DFT results

Task: estimate the DFT (PBEsol) result for tetragonal Ti<sub>2</sub>CoCu (P4/mmm, no. 123).
Answer: lowest optical-branch frequency at the BZ center (negative for an imaginary mode) 102.1 cm^-1

Task: estimate the PET-OMat-S (machine-learned potential) result for monoclinic ordered NbAs<sub>0.5</sub>P<sub>0.5</sub> (Pc, no. 7) (biaxially strained by -2.25% in the (001) plane).
Answer: mean atomic volume 16.7 A^3/atom

Task: estimate the HSE06@PBE result for Cs2NaYCl6 (Fm-3m).
Answer: calculated VBM–CBM gap 6.74 eV

Q: What does DFT-LDA give for monoclinic ZrPtS<sub>2</sub>Se<sub>2</sub> (C2/m, no. 12) (biaxially strained by +0.5% in the (100) plane)?
A: The strain energy E<sub>s</sub> is 0.387 meV atom⁻¹ and the avg. in-plane stress (+ = tension) is 0.593 GPa.

Q: What does r2SCAN+D3(BJ) give for trigonal ordered Hf<sub>0.5</sub>Zr<sub>0.5</sub>S<sub>2</sub> (P-3m1, no. 164)?
A: The a-axis lattice constant is 3.645 angstrom, the cell length c is 23.41 angstrom, the mass per unit volume is 4.909 g/cm3 and the avg. NN distance r<sub>NN</sub> is 2.548 angstrom.

Q: What does PBE0 give for tetragonal ordered Sn<sub>0.25</sub>Si<sub>0.25</sub>Ge<sub>0.5</sub> (P-4m2, no. 115) (biaxially strained by +1% in the (001) plane)?
A: The calculated VBM–CBM gap is 1.02 eV.

Q: What does GLLB-SC give for a 2D slab of GeBiSbTe4 (+1% biaxial strain in its plane)?
A: The calculated VBM–CBM gap is 0.63 eV.

Task: estimate the DFT (r2SCAN) result for Al (R-3m).
Answer: electronic density of states near the Fermi level (within about 0.4 eV) 0.211 states/eV per atom

Q: What does DFT-LDA give for Nb4FeSi (P4/mcc)?
A: The mean atomic volume is 15.3 A^3/atom.

Q: What does HSE06@PBE give for a 2D slab of indium(II) selenide (InSe) (in-plane uniaxial ε = +1.6%, ⊥ shortest lattice translation, other dimensions kept constant)?
A: The calculated lowest direct bandgap is 1.923 eV.

Task: estimate the DFT (PBEsol) result for rhombohedral Co<sub>3</sub>Pd (R-3m, no. 166) (under biaxial strain of -3% in the (0001) plane, other dimensions fixed).
Answer: electronic density of states near the Fermi level (within about 0.2 eV) 1.044 states/eV per atom, avg. Fermi velocity v<sub>F</sub> 3.230 10⁵ m/s, spin polarization near the Fermi level -68.34 %, highest spin moment of any atom 1.685 μB, strain energy E<sub>s</sub> 40.84 meV atom⁻¹ and avg. in-plane stress (+ = tension) -20.36 GPa

Task: estimate the DFT-LDA result for orthorhombic NbNBr (Pmn2<sub>1</sub>, no. 31) (+1.5% strain along [100], no Poisson relaxation).
Answer: electronic density of states near the Fermi level (within about 0.2 eV) 0.460 states/eV per atom

Q: What does SCAN give for monoclinic AuSbS<sub>2</sub> (C2/m, no. 12) (at 1 gigapascals)?
A: The calculated VBM–CBM gap is 0.00 eV.

Task: estimate the PET-OMat-S (machine-learned potential) result for MnFe2Co (P-6m2).
Answer: bulk modulus K 197 GPa

Q: What does DFT (PBE) give for tetragonal CdSbGaS<sub>4</sub> (I-4, no. 82) (remark: doubtful: it includes the strain energy of another functional's geometry)?
A: The formation enthalpy is -0.42 eV/atom.

Q: What does DFT (PBEsol) give for monoclinic Mg<sub>3</sub>Al<sub>2</sub>N<sub>4</sub> (C2/c, no. 15)?
A: The calculated lowest direct bandgap is 2.645 eV.

Task: estimate the PET-OMat-S (machine-learned potential) result for tetragonal Pr<sub>2</sub>SnGe<sub>2</sub> (P4/mbm, no. 127).
Answer: mean atomic volume 25.9 A^3/atom

Q: What does PET-MAD-S 1.6 (machine-learned potential) give for Ge5CSi10 (P1) (remark: without LO-TO splitting)?
A: The maximum zone-center phonon frequency (no LO-TO splitting) is 635 cm^-1.

Q: What does SCAN give for cubic zirconium orthosilicate (ZrSiO<sub>4</sub>) (F-43m, no. 216)?
A: The formation enthalpy is -3.27 eV/atom.
Experiment gives ZrSiO4 (zircon, I41/amd) a formation enthalpy of -2035.5 kJ/mol, or -3.5161 eV/atom (298 K, drop solution calorimetry).

Task: estimate the SevenNet-l3i5 (machine-learned potential) result for monoclinic ordered NiSi<sub>0.25</sub>Ge<sub>0.75</sub> (Pm, no. 6) (under biaxial strain of -2.25% in the (010) plane, other dimensions fixed).
Answer: strain energy E<sub>s</sub> 13.80 meV atom⁻¹ and avg. in-plane stress (+ = tension) -7.967 GPa

Task: estimate the DFT (r2SCAN) result for a 2D slab of ordered AlSe<sub>0.5</sub>S<sub>0.5</sub> (under an in-plane biaxial strain of +1%).
Answer: hole conductivity effective mass (directional harmonic mean) 2.610 mₑ, strain energy E<sub>s</sub> 1.888 meV atom⁻¹ and average in-plane stress (tensile positive) 1.066 N/m

Task: estimate the PET-OMat-S (machine-learned potential) result for rhombohedral MgCdCo<sub>2</sub>O<sub>4</sub> (R3m, no. 160) (remark: without LO-TO splitting).
Answer: maximum zone-center phonon frequency (no LO-TO splitting) 568 cm^-1

Q: What does DFT (PBEsol) give for rhombohedral magnesium nitride chloride (Mg<sub>2</sub>NCl) (R-3m, no. 166)?
A: The calculated VBM–CBM gap is 2.36 eV.

Q: What does HSEsol give for trigonal In<sub>2</sub>Ga<sub>2</sub>SSe<sub>3</sub> (P3m1, no. 156)?
A: The calculated lowest direct bandgap is 1.289 eV.

Q: What does DFT (r2SCAN) give for NbMoN2 (P-3m1) (-2% biaxial strain in the (0001) plane)?
A: The ε<sub>zz</sub> (z normal to the (0001) plane) is 0.989 %.

Task: estimate the DFT (r2SCAN) result for eitelite Na<sub>2</sub>MgC<sub>2</sub>O<sub>6</sub> (at 2.5 gigapascals).
Answer: electron effective mass 1.23 mₑ

Q: What does DFT (r2SCAN) give for monoclinic TaNbV<sub>2</sub>O<sub>10</sub> (Pm, no. 6)?
A: The formation enthalpy is -2.70 eV/atom.

Q: What does DFT (PBEsol) give for CaMgPt6O8 (Pm-3) (+2% biaxial strain in the (110) plane) (remark: doubtful)?
A: The electronic density of states near the Fermi level (within about 0.4 eV) is 0.238 states/eV per atom.

Q: What does DFT (PBE) give for a 2D slab of bismuth triselenide (Bi<sub>2</sub>Se<sub>3</sub>)?
A: The VBM depth below vacuum is 5.97 eV.

Q: What does SCAN give for SnGeO4 (P321) (at 0.5 GPa)?
A: The hole conductivity effective mass (directional harmonic mean) is 1.460 mₑ.

Q: What does PBE+D3(BJ) give for trigonal ordered NbS<sub>1.5</sub>Se<sub>0.5</sub> (P3m1, no. 156)?
A: The mass per unit volume is 5.138 g/cm3, the avg. NN distance r<sub>NN</sub> is 2.488 angstrom, the a-axis lattice constant is 3.335 angstrom, the cell length c is 24.22 angstrom and the Nb-site bond length averaged over the 6 nearest neighbours is 2.500 angstrom.

Task: estimate the MACE-MPA-0 (machine-learned potential) result for Pt2GeSi (Pmc21).
Answer: bulk modulus K 166 GPa